orthorhombic YLuO₃ (Pnma) by PBEsol (remark: without LO-TO splitting) => maximum zone-center phonon frequency (no LO-TO splitting) 649 cm^-1
tetragonal Cs₂SnCl₂I₂ (I4/mmm) by LDA => elastic tensor component C13 7.05 GPa, elastic tensor component C33 35.83 GPa, elastic tensor component C44 1.66 GPa, polycrystalline Poisson's ratio ν (Hill average) 0.353, isotropic aggregate VP 2.561 km s⁻¹, transverse sound velocity vt of the polycrystalline aggregate 1.220 km s⁻¹
LuTaO4 (P2/c), +2.4% uniaxial strain along [010], other dimensions held by HSE06 => frequency of the lowest Γ-point optical mode (negative values denote imaginary frequencies) 91.39 cm^-1
tetragonal BePbGe₂P₄ (I4̄) by HISS => volume per atom 21.1 A^3/atom
rock-salt ScSe (Fm-3m), +1.5% biaxial strain in the (110) plane by r2SCAN => theoretical bandgap 0.00 eV
hexagonal V₄SiC₂P (P6̄m2) by PET-OMAD-S (machine-learned potential) => frequency of the lowest Γ-point optical mode (negative values denote imaginary frequencies) 149.6 cm^-1
monoclinic AgSbTe (C2/m) by PBEsol => ΘD (elastic) 154.2 K
monoclinic Mg₄GeSe₂S₃ (Cm) by HSE06 => electron effective mass m* 0.13 m_e
rhombohedral NiSnSb (R3̄m) by PBEsol => frequency of the lowest Γ-point optical mode (negative values denote imaginary frequencies) 75.27 cm^-1, ab-plane electron-phonon resistivity at 300 K 19.16 μΩ-cm, ρph(300 K) along c 15.28 μΩ-cm, EPC constant λ 0.451, electron MFP at 300 K 7.046 nm
rock-salt GaN (Fm-3m), +4.5% biaxial strain in the (110) plane by AM05 => theoretical bandgap 0.00 eV; vs observed: unstrained GaN (P63mc): band gap 3.39 eV (300 K)
trigonal Ru₂CuAl₉ (P3̄m1) by PBEsol+DMFT => theoretical bandgap 0.00 eV
orthorhombic IrCoSi₂ (Pmn2₁) by PET-OMat-S (machine-learned potential) => GH 85.69 GPa, isotropic Young's modulus in the Voigt–Reuss–Hill (VRH) scheme 224.3 GPa, polycrystalline Poisson's ratio ν (Hill average) 0.309, isotropic aggregate VP 5.668 km s⁻¹, transverse sound velocity vt of the polycrystalline aggregate 2.980 km s⁻¹, ΘD (elastic) 419.6 K